Simulation summary

With LAK on r2SCAN geometries, we obtain for an O atom (bonded to 1 Ga and 2 Zn; 3.15 Å from the defect) at an O vacancy (charge +2; the missing O was bonded to 2 Ga and 1 Zn; nearest metals Zn at 2.6 Å, Zn at 3.0 Å, Ga at 3.1 Å, Ga at 3.2 Å and Ga at 3.6 Å) in amorphous oxide of Ga and Zn in the atomic ratio 2:1 (remark: such values missed their lab check; a learned potential made the glass) a quadrupole coupling C_Q of ¹⁷O of 5.42 MHz.